First-principles data

Compound & Symmetry & Case & Method & Electronic density of states near the Fermi level (within about 0.2 eV) [states/eV per atom] \\
\hline
NbWGe2Si2 & - & (100) film, about 12 Å thick, orientation given in the ordered crystal's axes, with hafnium in place of the outermost germanium & rev-vdW-DF2 & 0.564 \\
NbRu2Al (110) & No. 123 & d_slab = 11.0 Å & PBE & 0.449 \\